| formula | space group | case | method | remark | result |
|---|---|---|---|---|---|
| YSc$_2$In$_2$N$_5$ | I4/mmm, tetragonal | - | vdW-DF3-opt2 | - | electron band mass 0.34 m_0 |
| lead(II) iodide | P3m1, trigonal | two-dimensional crystal, 2 layers | MGGAC | - | IP 6.80 eV |
| TaTe$_2$H | R3m, rhombohedral | point defect Bi$_{Te}$ (site 2 of 2), 1 in 32 | r2SCAN+D3(BJ) | - | lattice parameter along the a axis 3.584 Å; avg. dopant–NN distance (6 neighbors) 2.962 Å; relative change in mean atomic volume 0.262 % |
| Sr$_5$Cu$_2$O$_8$ | I4/mmm, tetragonal | point defect V$_{O}$[0], 45-atom cell, from the pure elements | MACE-MPA-0 (machine-learned potential) | - | formation enthalpy 2.27 eV |
| Hf$_3$TiS$_5$Se$_3$ | Cm, monoclinic | two-dimensional crystal, 1 layer | rVV10 | - | electron band mass 0.55 m_0 |
| V$_2$ZnHg$_3$Ga$_2$ | Fmmm, orthorhombic | - | r2SCAN | - | calculated band gap 0.00 eV |
| SrSc4Ni5 | P4/mmm | (110) surface, 9.0 Å film | HSE06 | - | calculated band gap 0.00 eV |
| Rh$_4$CuNi$_3$Al$_4$ | Amm2, orthorhombic | - | SevenNet-l3i5 (machine-learned potential) | - | bulk modulus B$_0$ 118 GPa |
| BaMgAu$_2$Zn$_2$ | P$\bar{3}$m1, trigonal | - | PET-OMAD-S (machine-learned potential) | - | bulk modulus B$_0$ 59 GPa |
| (11$\bar{2}$0)-oriented MgCd$_3$Se$_3$Te surface | P3m1, trigonal | 4.4 Å film | PBEsol | - | IP 5.89 eV |
| Mo$_3$Pt$_2$N | P4$_1$32, cubic | - | PBEsol | - | volume per atom 13.2 Å3/atom |
| Ba3Ta4O12 | Im-3m | - | OFR2 | - | N(E) within ~0.4 eV of E$_F$ 0.165 states/eV per atom |
| Ba$_3$Nb$_2$CrO$_9$ | P$\bar{3}$m1, trigonal | - | PBEsol | - | volume per atom 13.0 Å3/atom |
| La2NiTiO6 | R-3 | neutral O vacancy, 30-atom cell, from the pure elements | r2SCAN | not the ground state | formation enthalpy 5.57 eV |
| Ti3Pd3Ge2Si | P-62m | (10-10) surface, 17.0 Å film | AM05 | - | N(E) within ~0.2 eV of E$_F$ 0.741 states/eV per atom |
| (10$\bar{1}$1)-oriented Ta$_6$Co$_7$ surface | R$\bar{3}$m, rhombohedral | 12.3 Å film | HSE06 | - | workfunction 4.15 eV |